First-principles data

Calculations on lanthanum-doped wurtzite AlN (33.3% of cation sites) ((0001) growth plane, -2% biaxial strain, one quasi-random Al₃₂La₁₆N₄₈ simulation cell, free of domain walls) with PBEsol (remark: not checked against measurements) yield an elastic constant C11 of 205 GPa, an elastic constant C12 of 121 GPa, an elastic constant C13 of 102 GPa, an elastic constant C33 of 239 GPa and an elastic constant C44 of 38 GPa.

Calculations on polar o-Hf₀.₅Zr₀.₅O₂ with 9.38% of the cations replaced by Sr and 4.69% of the O sites left vacant as compensation (zero stress, single Zr₁₅Hf₁₄Sr₃O₆₁ SQS, single domain, axis 1 ∥ long axis, axis 3 ∥ P (fluorite reference)) with HSE06 (remark: not checked against measurements) yield an elastic constant C11 of 292 GPa, an elastic constant C22 of 341 GPa, an elastic constant C33 of 353 GPa, an elastic constant C23 of 120 GPa, an elastic constant C13 of 102 GPa and an elastic constant C12 of 118 GPa.

With r²SCAN+rVV10, we obtain for polar orthorhombic (Pca21) Hf0.5Zr0.5O2 with Gd on 3.12% of the cation sites, Ga on 3.12% of the cation sites and compensating vacancies on 1.56% of the O sites (stress-free, one quasi-random Hf15Zr15GdGaO63 cell, single domain, axis 1 the long one and 3 along the polarization as counted from fluorite) (remark: not checked against measurements) an elastic constant C11 of 354 GPa, an elastic constant C22 of 396 GPa, an elastic constant C33 of 391 GPa, an elastic constant C23 of 133 GPa, an elastic constant C13 of 112 GPa and an elastic constant C12 of 149 GPa.

Calculations on wurtzite AlN co-doped with Mg (16.7% of cation sites) and Zr (16.7% of cation sites) ((0001) growth plane, +3% biaxial strain, one quasi-random Al₃₂Mg₈Zr₈N₄₈ simulation cell, free of domain walls) with LDA (remark: not checked against measurements) yield an elastic constant C11 of 277 GPa, an elastic constant C12 of 128 GPa, an elastic constant C13 of 128 GPa, an elastic constant C33 of 138 GPa and an elastic constant C44 of 115 GPa.

With PBEsol, we obtain for boron-doped wurtzite GaN (4.17% of cation sites) ((0001) growth plane, -3% biaxial strain, one quasi-random Ga₄₆B₂N₄₈ simulation cell, free of domain walls) (remark: not checked against measurements) an elastic constant C11 of 405 GPa, an elastic constant C12 of 176 GPa, an elastic constant C13 of 109 GPa, an elastic constant C33 of 456 GPa and an elastic constant C44 of 89 GPa.

With LDA, we obtain for Pca2₁ Hf₀.₅Zr₀.₅O₂ with an uncompensated oxygen-vacancy concentration of 3.12% of the O sublattice (single-domain (001) epitaxial film at +2% in-plane biaxial strain, single Hf₁₆Zr₁₆O₆₂ SQS, 1 ∥ long axis, 3 ∥ polarization defined relative to the fluorite phase) (remark: not checked against measurements) an elastic constant C11 of 332 GPa, an elastic constant C22 of 365 GPa, an elastic constant C33 of 303 GPa, an elastic constant C23 of 109 GPa, an elastic constant C13 of 98 GPa and an elastic constant C12 of 118 GPa.

Calculations on hexagonal wurtzite Al₀.₇₅Sc₀.₂₅N with 4.17% anion-site P doping (fully relaxed, single Al₃₆Sc₁₂P₂N₄₆ SQS, single domain) with r2SCAN (remark: not checked against measurements) yield an elastic constant C11 of 317 GPa, an elastic constant C12 of 142 GPa, an elastic constant C13 of 117 GPa, an elastic constant C33 of 263 GPa and an elastic constant C44 of 99 GPa.

Calculations on the polar Pca2₁ phase of HfO₂ with 3.12 cat.% Al and F on 1.56% of anion sites (zero stress, single Hf₃₁AlO₆₃F SQS, single domain, axis 1 ∥ long axis, axis 3 ∥ P (fluorite reference)) with HSE06 (remark: not checked against measurements) yield an elastic constant C11 of 347 GPa, an elastic constant C22 of 413 GPa, an elastic constant C33 of 409 GPa, an elastic constant C23 of 132 GPa, an elastic constant C13 of 95 GPa and an elastic constant C12 of 131 GPa.

Calculations on w-AlN with 6.25% Zr and 2.08% compensating vacancies on the cation sublattice ((0001) growth plane, +3% biaxial strain, one quasi-random Al₄₄Zr₃N₄₈ simulation cell, free of domain walls) with PBEsol (remark: not checked against measurements) yield an elastic constant C11 of 302 GPa, an elastic constant C12 of 105 GPa, an elastic constant C13 of 111 GPa, an elastic constant C33 of 205 GPa and an elastic constant C44 of 117 GPa.

Calculations on polar o-Hf₀.₇₅Zr₀.₂₅O₂ with 3.12% of the cations replaced by Sr and 1.56% of the O sites left vacant as compensation (zero stress, single Hf₂₃Zr₈SrO₆₃ SQS, single domain, axis 1 ∥ long axis, axis 3 ∥ P (fluorite reference)) with PBEsol (remark: not checked against measurements) yield an elastic constant C11 of 367 GPa, an elastic constant C22 of 368 GPa, an elastic constant C33 of 365 GPa, an elastic constant C23 of 122 GPa, an elastic constant C13 of 115 GPa and an elastic constant C12 of 144 GPa.

With PBEsol, we obtain for wurtzite Zn0.67Mg0.33O with Y on 12.5% of the cation sites and compensating vacancies on 6.25% of the cation sites (stress-free, one quasi-random Zn23Mg16Y6O48 cell, single domain) (remark: not checked against measurements) an elastic constant C11 of 147 GPa, an elastic constant C12 of 92 GPa, an elastic constant C13 of 79 GPa, an elastic constant C33 of 137 GPa and an elastic constant C44 of 37 GPa.

With HSE06, we obtain for wurtzite ZnO with Ca on 33.3% of the cation sites (stress-free, one quasi-random Zn32Ca16O48 cell, single domain) (remark: not checked against measurements) an elastic constant C11 of 165 GPa, an elastic constant C12 of 103 GPa, an elastic constant C13 of 93 GPa, an elastic constant C33 of 121 GPa and an elastic constant C44 of 38 GPa.